Computed values

r²SCAN ΔSCF on r²SCAN+rVV10 geometries gives a surface O atom (bonded to H and Si; donating an H bond to O; 0.8 Å below the adsorbate-free surface's top heavy atom) beside reacted MeSO3H (split into CH3O3S (on Si) and H (on O)) on dried amorphous SiO2, with strained, exposed Si and 1.4 free OH per nm² (coverage 0.69 per nm²) (remark: its lab check passed, but had no case like this; one small patch, and a learned potential made the glass; the surface is metastable, as it has a lower form; other products may be lower) a BE(O 1s) relative to E_vac of the surface prior to adsorption (single-line experimental calibration) of 538.13 eV, a ΔBE(O 1s) vs. the substrate peak of -0.04 eV, an initial-state contribution to the substrate-referenced oxygen 1s binding-energy shift of -0.49 eV and a final-state (screening) contribution to the O 1s binding energy shift from the substrate line of 0.45 eV. HSE06 ΔSCF on r²SCAN+rVV10 geometries gives an O atom (bonded to C and Si) of intact adsorbed (3-aminopropyl)triethoxysilane on hydroxylated m-HfO2(-111) slab with 2.3 singly coordinated and 2.3 bridge-bonded OH groups per nm² of surface (adsorption density 0.76 nm⁻²) (remark: its lab check passed, but had no case like this; partly dissociated, with a bond stretched by over 18%; a bond of the surface opens) a BE(O 1s) relative to E_vac of the surface prior to adsorption (single-line experimental calibration) of 536.50 eV and a ΔBE(O 1s) vs. the substrate peak of 1.31 eV. r²SCAN ΔSCF on r²SCAN+rVV10 geometries gives an O atom (in a molecule with no bond to the surface; bonded to H and O; accepting an H bond from O, donating an H bond to O; one of 2 alike) of intact adsorbed H2O2 on amorphous Al2O3 with 7.2 OH per nm² (coverage 0.90 per nm²) (remark: one small patch, and a learned potential made the glass; the surface is metastable, as it has a lower form; less sure, as electrons probably drifted into a level that the hole pulls down) a BE(O 1s) relative to E_vac of the surface prior to adsorption (single-line experimental calibration) of 538.59 eV, a ΔBE(O 1s) vs. the substrate peak of 2.56 eV and a final-state (screening) contribution to the O 1s binding energy shift from the substrate line of 0.50 eV.